Computed values

formula & symmetry & theory & remark & magnetic moment [μB/atom] \\
\hline
Zr5Ga3 & P6_3/mcm & r2SCAN meta-GGA & the magnetic order is undecided & 0.15 \\
BaCuSiTe3 & Pc & r2SCAN+rVV10 & - & 0.00 \\
calcite calcium carbonate & - & r2SCAN meta-GGA & - & 0.00 \\
sigma-phase Nb2Rh & - & r2SCAN meta-GGA & - & 0.00 \\
terbium monobromide (TbBr) & R-3m & r2SCAN+D4 & 4f moments left out & 0.00 \\
Nb2RuB2 & P4/mnc & GGA-PBEsol & - & 0.00 \\
Pb4La2O7 & P-1 & r2SCAN+rVV10 & - & 0.00 \\
Cu2HgSiS4 & I-42m & r2SCAN+rVV10 & - & 0.00 \\
Sc3Rh4Al & P4/mmm & r2SCAN meta-GGA & - & 0.00 \\
sodalite-type C4A3 & - & r2SCAN+U & - & 0.00 \\
Al2GeO4 & Ama2 & r2SCAN meta-GGA & - & 0.00 \\
Hf4GaSi & P4/mcc & r2SCAN meta-GGA & - & 0.00 \\
SmAl3(BO3)4 & R32 & r2SCAN+rVV10 & 4f moments left out & 0.00 \\
Nb2PS10 & P2_12_12 & r2SCAN+D4 & - & 0.00 \\
lead polonide (PbPo) & Fm-3m & r2SCAN+rVV10 & - & 0.00 \\
Sc6Co5 & Immm & r2SCAN meta-GGA & - & 0.00 \\